Calculated properties

According to rev-vdW-DF2, Al(C2H5)Cl2* on Al-terminated Al3Ti(110) (remark: this method missed its lab check) has an energy of adsorption (negative = exothermic) of -1.83 eV and a formation energy (reference phases: Al(s), CH4(g), HCl(g), H2(g)) of -2.59 eV.
At the r2SCAN ΔSCF level, a Ga atom (neighbours O at 1.77, 1.86, 1.86 and 1.88 Å; nearest metal Ga at 3.02 Å) in low-density non-crystalline InGaZnO4 (mass density 5.53 g/cm³) (defect-free quenched configuration #7) (remark: not checked against measurements; a learned potential made the glass) shows a ΔBE(Ga 2p) relative to the Ga mean in the defect-free film of -0.18 eV.
At the optB88-vdW//rev-vdW-DF2 level, the reaction Ti(CH3CH(CH3)O)2* → Ti(CH3CH(CH3)O)(CH3C(CH3)O)* + H* on Si-terminated C49-TiSi2(021) (axes a < c < b) (remark: the same calculation in rev-vdW-DF2 missed its lab check; the surface itself rearranges; the barrier may be too low, as DFT didn't follow the whole path; the saddle is mainly another motion than the bond's breaking) shows an activation energy from the adsorbed reactant of 1.26 eV.
According to harmonic transition-state theory on r2SCAN+rVV10//rev-vdW-DF2, the reaction cyclo[CH2CH2CH2CH2CH2CH2CH2CH2]* → cyclo[CH2CH2CH2CH2CH2CH2CH2CH]* + H* on Si-terminated PtSi(011) (axes b < a < c) (remark: the same calculation in rev-vdW-DF2 missed its lab check on barriers) has a log₁₀ of the forward rate constant k_f (s⁻¹) at 200 °C of 1.9, a log₁₀ of the forward rate constant k_f (s⁻¹) at 300 °C of 3.7, a log₁₀ of the forward rate constant k_f (s⁻¹) at 400 °C of 5.0, a common logarithm of the rate constant of the back reaction in s⁻¹ per site, at 300 °C and unit coverages of -7.2 and a log10 of the fraction of gas-phase collisions with the surface that lead to reaction at 300 °C of -7.3.
At the r2SCAN+rVV10 level, (Ca, Hf)-codoped w-GaN with Ca on 16.7% and Hf on 16.7% of cation sites (no applied stress, one SQS realization with cell contents Ga32Ca8Hf8N48, uniformly poled (one domain)) (remark: not checked against measurements) shows an elastic stiffness C11 of 248 GPa, an elastic stiffness C12 of 126 GPa, an elastic stiffness C13 of 113 GPa, an elastic stiffness C33 of 222 GPa and an elastic stiffness C44 of 66 GPa.
According to r2SCAN-D4/SMD//B3LYP-D4 with 12 explicit outer waters, the aqueous equilibrium [Ca(H2O)8]²⁺ + C2H4O7P2⁴⁻ ⇌ [Ca(C2H4O7P2)(H2O)4]²⁻ + 4 H2O (ligand, in any protonation state: 1-hydroxyethane-1,1-diphosphonate) (remark: the same calculation in ωB97M-V/SMD missed its lab check; the method's mean absolute error on like measurements is 1.9 log units) has a binding constant expressed as log10 K at 25 °C of 9.3.
At the r2SCAN level, a Ga atom (bonded to 5 O; 3.73 Å from the defect) at interstitial H (charge +1; as a hydroxyl; nearest metals Ga at 2.3 Å, Ga at 2.6 Å, Ga at 2.7 Å, Ga at 2.8 Å and Ga at 2.9 Å) in Ga2O3 (amorphous) (remark: not checked against measurements; a learned potential made the glass; includes a lasting rearrangement of the glass; without the cell's charged background, about 0.2 eV higher per unit of positive charge; with the core hole its sign may differ) shows a Ga 1s XPS binding energy shift (initial-state approximation) referenced to the mean of all Ga sites in the defect-free film of 0.32 eV and an initial-state Ga 1s core-level shift (CLS) from the same atom's binding energy in the pristine structure of 0.10 eV.
At the BEEF-vdW + harmonic transition-state theory on rescaled rev-vdW-DF2 geometries and vibrations level, O migration toward the interior of Al3Sc at its Al/Sc-terminated (111) facet (θ_O = 1.1 atoms/nm², lowest surface minimum → lowest subsurface minimum ≤ 2.15 Å deep) (remark: not checked against measurements) shows a log10 of the rate coefficient in 1/s at 200 °C of -4.3, a log10 of the rate coefficient in 1/s at 300 °C of -1.2 and a log10 of the rate coefficient in 1/s at 400 °C of 0.9.
According to transition-state theory on r2SCAN+rVV10, the reaction O-H* + HfCpCl3 → O-HfCl3* + CpH (HfCpCl3 = trichloro(cyclopentadienyl)hafnium) on a-SiO2 (4.1 OH/nm²) (in-plane cell area 1.45 nm², pressure of the gas 10 Pa) (remark: this method missed its lab check on sticking probabilities; one patch of a glass that a learned potential made; the adsorbed and transition states count from slightly different forms of the surface; the reference surface relaxed to a lower form; the slab has a lower form; with estimated vibrations) has a log10(A / s⁻¹) for the reaction from the adsorbed state at 250 °C of 12.6 and a log k (base 10, k in s⁻¹) for the surface reaction from the adsorbed state at 250 °C of 2.8.
According to transition-state theory on r2SCAN+rVV10, the reaction O-H* + MoO2Cl2 → O-MoO2Cl* + HCl at a full inhibitor layer of HCOOH (bound by HCOOH + OH* → CHO2* + H2O; 4.5 per nm²) on a-Al2O3 (7.2 OH/nm²) (in-plane cell area 1.11 nm², pressure of the gas 10 Pa) (remark: not checked against measurements; an unconfirmed saddle; one patch of a glass that a learned potential made; the slab has a lower form; with estimated vibrations) has a log10 of the net rate per site in s⁻¹ at 250 °C, for this reaction in the absence of competing ones of -7.1, a log10 of the net rate per site in s⁻¹ at 400 °C, for this reaction in the absence of competing ones of -5.7 and a log10 of the net rate per site in s⁻¹ at 550 °C, for this reaction in the absence of competing ones of -4.8.
At the HSE06 level, substitutional P on the Si site adjacent to interstitial H (P_Si–H_i) in 4H-SiC (No. 186) (4H polytype, charge +1, spin 1/2, on the hexagonal site of Si, about C3v symmetry, nucleus: P with 1 H at 1.75 Å and 3 C at 1.77 Å, part of the defect and with the most spin) (remark: this charge is never the stable one) shows a N↑ − N↓ in the atom's Voronoi cell of 0.408 electrons, a site-projected net spin of s character (PAW sphere) of 0.025 electrons, a local p-channel spin population (PAW-sphere projection) of 0.281 electrons and a d-orbital spin population in the atom's PAW sphere of 0.009 electrons.
According to r2SCAN, a vacant N site adjacent to a vacant Si site (VN–VSi) in β-Si3N4 (N site type: 3 × Si at mean 1.74 Å, spin polarization 1 μB at q = 0 and 0 μB at q = -1, metastable minimum used for q = 0) has a generalised configuration coordinate offset ΔQ between the 0 and -1 charge states of 0.87 amu^½ Å and a largest atomic displacement between the 0 and -1 charge states of 0.09 angstrom.
According to r2SCAN+rVV10, 3.12 cat.% Ge-doped tetragonal Hf0.5Zr0.5O2 (P42/nmc) with 1.56% uncompensated O vacancies per O site (no applied stress, one SQS realization with cell contents Zr16Hf15GeO63) (remark: this method missed its lab check; the tetragonal cell is distorted, and is tetragonal only on average) has an energy referenced to the polar Pca21 structure of 26.4 meV per formula unit.
According to HSE06-D3(BJ)//r2SCAN+rVV10, HfCl4 adsorbed on Si(100)-(2×1), with one H on each dimer atom (1.18 nm² cell) (remark: not checked against measurements) has a ΔE_ads for the molecularly adsorbed state (negative = stable) of -0.69 eV.
At the RPBE//rev-vdW-DF2 level, splitting of chemisorbed CCCHCCF into adsorbed CCCHCC and a fluorine adatom on Al-terminated θ-CuAl2(001) shows an activation energy from the adsorbed reactant of 0.46 eV.
At the r2SCAN+rVV10 level, polar orthorhombic Hf0.5Zr0.5O2 with Sn substituting for 18.8% of the cations (no applied stress, random alloy modelled by one Hf13Zr13Sn6O64 SQS, single-domain, axis convention: 1 the longest axis, 3 parallel to P on the fluorite-referenced branch) (remark: not checked against measurements) shows a film piezoelectric modulus d33,f under substrate clamping, along c of -7.74 pm/V.